DFT results

crystal; symmetry; functional; enthalpy of formation [eV atom⁻¹]
CaCuGa2Ge; I4mm; MACE-MPA-0 (machine-learned potential); -0.4